Calculated properties

diamond cubic Si (Fd-3m), Ga on Si's site next to Se on Si's site, net spin 0 μB at charge +1 and 1 μB at charge 0 by r2SCAN (remark: depends on the cell's size; such energies were too low in their lab check) => vertical transition energy for radiative electron capture, initial charge state +1 0.12 eV, vertical defect-to-conduction-band transition energy, initial charge 0 0.18 eV, vertical emission energy for recombination of a valence band hole with the defect in charge state 0 0.59 eV, vertical photoionisation energy for hole release from charge state +1 0.65 eV
W_Hf near the interface of monolayer WSe₂ capped with amorphous HfO₂, distance to interface 1 = 1.8 Å, in a-HfO₂, O coordination number 5 by HSE06+D3(BJ) (remark: one site in one model) => total spin magnetization in charge state +2 0.00 μB, minimum bond length at the W atom (W–O bond), charge state +2 1.821 Å, IAO charge of the W atom, charge state +2 1.99 e
splitting of adsorbed Ta(CH₃O)₂(NH₂) into adsorbed Ta(CH₃O)₂(NH) and one hydrogen adatom on the nitrogen-terminated (10-11) plane of epsilon-phase TaN by harmonic transition-state theory on rev-vdW-DF2 (remark: this method missed its lab check on barriers; the barrier may be too low, as DFT didn't follow the whole path) => log10 of the forward rate constant in s⁻¹ at 200 °C 9.3, log10 of the forward rate constant in s⁻¹ at 300 °C 10.1, log10 of the forward rate constant in s⁻¹ at 400 °C 10.7, log10 of the reverse rate constant in s⁻¹ at 300 °C, per site at unit coverages -4.3
hydroxylated (-111) surface of monoclinic HfO₂ with 2.3 terminal and 2.3 bridging OH groups per nm², C atom (bonded to H, 2 C and Hf; one of 10 alike) of intact adsorbed HfCp2Cl2, θ = 0.76 nm⁻² by PBEsol ΔSCF on r²SCAN+rVV10 geometries (remark: its lab check passed, but had no case like this) => C 1s binding energy (referenced to the vacuum level of the adsorbate-free surface, calibrated to one measured line) 289.66 eV